Computed values

transition-state theory on r²SCAN+rVV10 with PBEsol's prefactor predicts that an isolated In adatom on W(211) (remark: this method missed its lab check on barriers; the slab's magnetism may be an artefact) has a single-path hopping rate in the second most favourable direction at 25 °C of 2.2e-09 s⁻¹, a single-path hopping rate in the second most favourable direction at 100 °C of 4.1e-05 s⁻¹, a single-path hopping rate in the second most favourable direction at 250 °C of 3.1 s⁻¹ and a single-path hopping rate in the second most favourable direction at 400 °C of 1600 s⁻¹.

transition-state theory on PBEsol predicts that an isolated Hf adatom on Ru(10-10) (remark: the same calculation in r2SCAN+rVV10 missed its lab check on barriers; the search for paths was incomplete) has a single-path hopping rate in the second most favourable direction at 25 °C of 1.4e-10 s⁻¹, a single-path hopping rate in the second most favourable direction at 100 °C of 3.5e-06 s⁻¹, a single-path hopping rate in the second most favourable direction at 250 °C of 0.36 s⁻¹ and a single-path hopping rate in the second most favourable direction at 400 °C of 220 s⁻¹.

transition-state theory on rev-vdW-DF2 with r²SCAN+rVV10's prefactor gives a single Mg adatom on bare wurtzite ZnO(10-10) (remark: the same calculation in r2SCAN+rVV10 missed its lab check on barriers; the adatom is metastable, as it's lower once it enters or rearranges the surface) a single-path hopping rate in the second most favourable direction at 25 °C of 2.4e-09 s⁻¹, a single-path hopping rate in the second most favourable direction at 100 °C of 7.3e-05 s⁻¹, a single-path hopping rate in the second most favourable direction at 250 °C of 9.8 s⁻¹ and a single-path hopping rate in the second most favourable direction at 400 °C of 6900 s⁻¹.

transition-state theory on RPBE with PBEsol's prefactor gives an isolated Ni adatom on Ir(110) (remark: the same calculation in r2SCAN+rVV10 missed its lab check on barriers) a single-path hopping rate in the second most favourable direction at 25 °C of 1.5e-07 s⁻¹, a single-path hopping rate in the second most favourable direction at 100 °C of 0.0011 s⁻¹, a single-path hopping rate in the second most favourable direction at 250 °C of 25 s⁻¹ and a single-path hopping rate in the second most favourable direction at 400 °C of 6900 s⁻¹.

transition-state theory on rev-vdW-DF2 with r²SCAN+rVV10's prefactor gives a single Sn adatom on bare AlN(10-10) (remark: the same calculation in r2SCAN+rVV10 missed its lab check on barriers; assumes that the spin changes freely along the path) a single-path hopping rate in the second most favourable direction at 25 °C of 6.9e-12 s⁻¹, a single-path hopping rate in the second most favourable direction at 100 °C of 4.7e-07 s⁻¹, a single-path hopping rate in the second most favourable direction at 250 °C of 0.15 s⁻¹ and a single-path hopping rate in the second most favourable direction at 400 °C of 170 s⁻¹.

transition-state theory on HSE06//r²SCAN+rVV10 with r²SCAN+rVV10's prefactor predicts that a lone Ag ad-atom directly on GaAs(110), with no layer in between (remark: the same calculation in r2SCAN+rVV10 missed its lab check on barriers) has a single-path hopping rate in the second most favourable direction at 25 °C of 0.63 s⁻¹, a single-path hopping rate in the second most favourable direction at 100 °C of 190 s⁻¹, a single-path hopping rate in the second most favourable direction at 250 °C of 120000 s⁻¹ and a single-path hopping rate in the second most favourable direction at 400 °C of 4.6e+06 s⁻¹.

transition-state theory on RPBE with PBEsol's prefactor gives an isolated Zn adatom on Mo(100) (remark: the same calculation in r2SCAN+rVV10 missed its lab check on barriers) a single-path hopping rate in the second most favourable direction at 25 °C of 110 s⁻¹, a single-path hopping rate in the second most favourable direction at 100 °C of 16000 s⁻¹, a single-path hopping rate in the second most favourable direction at 250 °C of 4.5e+06 s⁻¹ and a single-path hopping rate in the second most favourable direction at 400 °C of 1e+08 s⁻¹.

transition-state theory on PBEsol with r²SCAN+rVV10's prefactor predicts that an isolated Ge adatom on Al(110) (remark: the same calculation in r2SCAN+rVV10 missed its lab check on barriers) has a single-path hopping rate in the second most favourable direction at 25 °C of 0.0011 s⁻¹, a single-path hopping rate in the second most favourable direction at 100 °C of 1.2 s⁻¹, a single-path hopping rate in the second most favourable direction at 250 °C of 3700 s⁻¹ and a single-path hopping rate in the second most favourable direction at 400 °C of 320000 s⁻¹.